First-principles data

| crystal | space group | case | functional | remark | result |
|---|---|---|---|---|---|
| Ru | P6₃/mmc, No. 194 | cleavage fracture on a (0001) plane decorated with Sn_Ru substitutional defects, Sn areal density 3.95 nm⁻², i.e. 1 per 4 in-plane primitive cells, uncharged cell, interlayer spacing 2.13 Å at the cut | DFT-r2SCAN | r2SCAN probably overstates the clean faces' magnetism | decohesion energy without relaxation at a separation of 2.2 Å beyond the equilibrium interplanar spacing 4.300 J/m^2; energy per unit area to pull the two halves far apart without relaxation 4.679 J/m^2 |
| TaN | P-62m | cleavage on the (0001) plane, ε-phase structure, a cut that shares one atomic plane's atoms between the two sides, with N outermost on one side and Ta and N on the other | DFT-r2SCAN | r2SCAN probably overstates the clean faces' magnetism; this cut was chosen for its relaxed work, and a flat one may break fewer bonds | decohesion energy without relaxation at a separation of 1.05 Å beyond the equilibrium interplanar spacing 5.239 J/m^2; decohesion energy without relaxation at a separation of 1.4 Å beyond the equilibrium interplanar spacing 6.268 J/m^2; decohesion energy without relaxation at a separation of 1.9 Å beyond the equilibrium interplanar spacing 7.046 J/m^2; decohesion energy without relaxation at a separation of 2.6 Å beyond the equilibrium interplanar spacing 7.703 J/m^2; decohesion energy without relaxation at a separation of 3.6 Å beyond the equilibrium interplanar spacing 8.077 J/m^2; energy per unit area to pull the two halves far apart without relaxation 8.276 J/m^2 |
| Fe | Im3̄m, No. 229 | cleavage fracture on a (100) plane decorated with P_Fe substitutional defects, P areal density 3.22 nm⁻², i.e. 1 per 4 in-plane primitive cells, uncharged cell, interlayer spacing 1.39 Å at the cut | DFT-PBEsol | - | decohesion energy without relaxation at a separation of 2.2 Å beyond the equilibrium interplanar spacing 5.026 J/m^2; energy per unit area to pull the two halves far apart without relaxation 5.684 J/m^2 |
| ZrS₂ | P3̄m1, No. 164 | cleavage along the (0001) plane, 1T polytype, cleaved between atomic planes 2.97 Å apart, S-terminated on both sides | r²SCAN+rVV10 | - | decohesion energy without relaxation at a separation of 0.15 Å beyond the equilibrium interplanar spacing 0.007 J/m^2; decohesion energy without relaxation at a separation of 0.3 Å beyond the equilibrium interplanar spacing 0.022 J/m^2; decohesion energy without relaxation at a separation of 0.45 Å beyond the equilibrium interplanar spacing 0.042 J/m^2; decohesion energy without relaxation at a separation of 0.6 Å beyond the equilibrium interplanar spacing 0.064 J/m^2; decohesion energy without relaxation at a separation of 0.64 Å beyond the equilibrium interplanar spacing 0.070 J/m^2; decohesion energy without relaxation at a separation of 0.8 Å beyond the equilibrium interplanar spacing 0.094 J/m^2 |
| ZnTe | F4̄3m, No. 216 | cleavage along the (111) plane, cleavage between adjacent Zn and Te planes spaced 2.65 Å apart | DFT-r2SCAN | - | decohesion energy without relaxation at a separation of 0.15 Å beyond the equilibrium interplanar spacing 0.046 J/m^2; decohesion energy without relaxation at a separation of 0.3 Å beyond the equilibrium interplanar spacing 0.153 J/m^2; decohesion energy without relaxation at a separation of 0.45 Å beyond the equilibrium interplanar spacing 0.291 J/m^2; decohesion energy without relaxation at a separation of 0.6 Å beyond the equilibrium interplanar spacing 0.441 J/m^2; decohesion energy without relaxation at a separation of 0.68 Å beyond the equilibrium interplanar spacing 0.523 J/m^2; decohesion energy without relaxation at a separation of 0.8 Å beyond the equilibrium interplanar spacing 0.644 J/m^2 |
| Mo | Im3̄m, No. 229 | cleavage fracture on a (100) plane decorated with Mg_Mo substitutional defects, Mg areal density 2.52 nm⁻², i.e. 1 per 4 in-plane primitive cells, uncharged cell, interlayer spacing 1.58 Å at the cut | DFT-r2SCAN | r2SCAN probably overstates the clean faces' magnetism | decohesion energy without relaxation at a separation of 2.2 Å beyond the equilibrium interplanar spacing 5.548 J/m^2; energy per unit area to pull the two halves far apart without relaxation 6.607 J/m^2 |
| TiN | Fm3̄m, No. 225 | cleavage fracture on a (100) plane decorated with Ni_Ti substitutional defects, 2.79 Ni/nm² (1 per 4 in-plane primitive cells), charge-neutral cell, cleaved between planes 2.12 Å apart, Ti and N in the outermost layer of both faces | DFT-r2SCAN | - | decohesion energy without relaxation at a separation of 2.2 Å beyond the equilibrium interplanar spacing 3.327 J/m^2; energy per unit area to pull the two halves far apart without relaxation 3.578 J/m^2 |
| SrO | Fm3̄m, No. 225 | cleavage along the (100) plane, interlayer spacing 2.58 Å at the cut, mixed Sr/O termination on both faces | DFT-r2SCAN | - | decohesion energy without relaxation at a separation of 1.4 Å beyond the equilibrium interplanar spacing 0.976 J/m^2; decohesion energy without relaxation at a separation of 1.9 Å beyond the equilibrium interplanar spacing 1.131 J/m^2; decohesion energy without relaxation at a separation of 2.6 Å beyond the equilibrium interplanar spacing 1.228 J/m^2; decohesion energy without relaxation at a separation of 3.6 Å beyond the equilibrium interplanar spacing 1.269 J/m^2; energy per unit area to pull the two halves far apart without relaxation 1.279 J/m^2 |
| SiC | P6₃mc, No. 186 | cleavage along the (011̄2) plane, 4H polytype, a corrugated cut whose sides interlock by 0.10 Å, with C outermost on one side and Si on the other | DFT-r2SCAN | - | decohesion energy without relaxation at a separation of 0.15 Å beyond the equilibrium interplanar spacing 0.282 J/m^2; decohesion energy without relaxation at a separation of 0.3 Å beyond the equilibrium interplanar spacing 0.976 J/m^2; decohesion energy without relaxation at a separation of 0.45 Å beyond the equilibrium interplanar spacing 1.904 J/m^2; decohesion energy without relaxation at a separation of 0.6 Å beyond the equilibrium interplanar spacing 2.941 J/m^2; decohesion energy without relaxation at a separation of 0.65 Å beyond the equilibrium interplanar spacing 3.294 J/m^2; decohesion energy without relaxation at a separation of 0.8 Å beyond the equilibrium interplanar spacing 4.344 J/m^2 |
| PdSi | Pnma, No. 62 | cleavage along the (001) plane, MnP-type cell with c > a > b, cleaved at a 0.89 Å layer spacing, leaving Si atoms topmost on each face | DFT-r2SCAN | - | decohesion energy without relaxation at a separation of 1.05 Å beyond the equilibrium interplanar spacing 2.052 J/m^2; decohesion energy without relaxation at a separation of 1.4 Å beyond the equilibrium interplanar spacing 2.619 J/m^2; decohesion energy without relaxation at a separation of 1.9 Å beyond the equilibrium interplanar spacing 3.130 J/m^2; decohesion energy without relaxation at a separation of 2.6 Å beyond the equilibrium interplanar spacing 3.428 J/m^2; decohesion energy without relaxation at a separation of 3.6 Å beyond the equilibrium interplanar spacing 3.562 J/m^2; energy per unit area to pull the two halves far apart without relaxation 3.617 J/m^2 |